Simulation summary

[HSE06 hybrid DFT] lithium rhodium sulfide (LiRhS2) (space group P-3m1): theoretical direct gap Eg,dir = 2.241 eV